Calculated properties

We ran r²SCAN on gadolinium- and silicon-doped Pca2_1 Hf0.5Zr0.5O2 with the two dopants on 6.25% and 3.12% of the cation sites respectively and 1.56% of the O sites vacant for charge compensation (zero stress, single Zr15Hf14Gd2SiO63 SQS, single domain, axis 1 ∥ long axis, axis 3 ∥ P (fluorite reference)) (remark: not checked against measurements) and found that its elastic constant C44 is 72 GPa, its elastic constant C55 is 65 GPa and its elastic constant C66 is 103 GPa.

We ran rev-vdW-DF2 on subsurface interstitial S under the Si-terminated ZrSi2(021) surface (axes c < a < b, 1.6 S atoms/nm², most stable site 2.58 to 5.16 Å deep) (remark: this method missed its lab check on pure metals; metastable, as a structure with a displaced host atom lies over 1 eV lower) and found that its absorption energy (S taken from gaseous H2S minus H2, negative if exothermic) is 4.02 eV and its energy relative to S on the surface is 6.20 eV.

We ran GGA-PBEsol on an individual platinum atom adsorbed on the (111) surface of rhodium under an equibiaxial compressive strain of 3% (remark: the same calculation in r2SCAN+rVV10 missed its lab check on metal adatoms) and found that its adsorption energy from the free atom (negative if bound) is -5.158 eV.

When Ti at the Σ7 (321)[-111] symmetric tilt grain boundary in fcc Ir (substituting for Ir, 1.21 solute atoms per nm²) is calculated with LAK + Landauer transport (remark: the same calculation in r2SCAN missed its lab check on pure metals' clean boundaries; the solute hardly binds there; the solute's site lies off the boundary plane; may not be converged), the specific resistance added to the clean boundary's is 0.037 fΩ m², the specific resistance is 0.853 fΩ m², the mean electron reflection probability is 62.7 % and the Landauer conductance per area is 0.7350 ×10¹⁵ S/m².

When an In atom (neighbours O at 2.08, 2.12 and 2.14 Å; nearest metal Zn at 3.08 Å; 2.92 Å from the defect) with the most spin in its sphere at an O vacancy holding one H (charge 0; as H on metal; the missing O was bonded to 2 Ga and 1 Zn; nearest metals Ga at 1.8 Å, Ga at 1.8 Å, In at 3.0 Å, Zn at 3.1 Å and Zn at 4.0 Å) in low-density amorphous InGaZnO4 (5.24 g/cm³) is calculated with LAK on r2SCAN geometries (remark: not checked against measurements; a learned potential made the glass; the isotropic part lacks core polarization; this form is never the stable one in HSE06), the isotropic ¹¹⁵In hyperfine coupling is 7396 MHz, the principal ¹¹⁵In hyperfine value (smallest in size) is 7288 MHz, the principal ¹¹⁵In hyperfine value (middle in size) is 7292 MHz and the principal ¹¹⁵In hyperfine value (largest in size) is 7609 MHz.

When Na at the Al position (Na_Al) in w-AlN (charge -1, spin 1/2, about Cs symmetry, nucleus: Al with 4 N at 1.87 to 1.91 Å, 1.91 Å from the atom with the most spin) is calculated with DD-PBE0 on HSE06 geometries, the quadrupole coupling eQVzz/h of ²⁷Al is 6.27 MHz and the net spin on the atom (in its Voronoi cell) is 0.000 electrons.

We ran HSE06-D3//r2SCAN+rVV10 on W(NtBu)2(NMe2)2 adsorbed on fluorinated bixbyite Y2O3(111), with 3.1 bridging F per nm² (coverage 0.52 per nm², intact) (remark: not checked against measurements) and found that its adsorption energy (negative if bound) is -2.40 eV.

We ran ωB97X-D3(BJ) on gaseous Co((CH3)3CNH)(acac) (acac: acetylacetonate) and found that its dipole moment is 2.33 D.

We ran G0W0@ωB97X-D3(BJ)//ωB97X-D3(BJ) on gaseous InCl2(NH2) (name: amidodichloroindium) (remark: not checked against measurements) and found that its binding energy of occupied level 8 (counted from the highest, with levels of like energy grouped) is 16.9 eV, its binding energy of occupied level 9 (counted from the highest, with levels of like energy grouped) is 24.0 eV, its binding energy of occupied level 10 (counted from the highest, with levels of like energy grouped) is 24.5 eV, its binding energy of occupied level 11 (counted from the highest, with levels of like energy grouped) is 25.2 eV, its binding energy of occupied level 12 (counted from the highest, with levels of like energy grouped) is 25.9 eV and its binding energy of occupied level 13 (counted from the highest, with levels of like energy grouped) is 26.1 eV.

When an O atom (bonded to 1 Si at 1.61 Å and 1 Zr at 1.94 Å with an angle of 136°; 2.8 Å from the defect's centre; 0.4 Å into the amorphous SiO2 from the interface) at an O vacancy (charge 0; 0.3 Å into the amorphous Hf0.5Zr0.5O2 from the interface) in a stack of a-Hf0.5Zr0.5O2/a-SiO2 stack is calculated with r2SCAN ΔSCF on HSE06 geometries (remark: atoms' shifts narrowly missed their lab check; one small model of the interface; includes this model's interface dipole), the core-level O 1s binding-energy shift (relative to the mean line inside the amorphous Hf0.5Zr0.5O2 without the defect) is 0.18 eV.

When a single Cu atom adsorbed on Mg(0001) is calculated with r2SCAN+rVV10 (remark: this method missed its lab check on metal adatoms; one such structure, met by chance), the adsorption energy from the free atom, once it has entered or rearranged the surface is -3.471 eV.

We ran rev-vdW-DF2 on the surface reaction of adsorbed Zr(C2H5)F3 with adsorbed H, giving adsorbed ZrF3 and C2H6, on the Al-terminated (110) face of D0₂₃-type ZrAl3 (remark: the saddle is only one stage's, and another may be higher; DFT didn't follow the whole path) and found that its Zr-C distance in the transition state (breaking bond) is 2.39 Å, its C-H distance in the transition state (forming bond) is 1.47 Å, its magnitude of the transition state's imaginary frequency (rigid slab) is 981 cm-1, its net Bader charge on the adsorbate in the transition state is -1.46 e and its zero-point correction to the forward barrier is 0.01 eV.